DFT results

Within DFT-PBE, SnGeSi2O8 (#35) (-3% uniaxial strain parallel to [100]) (remark: doubtful) is found to have an E_strained − E_unstrained of 11.77 meV/atom.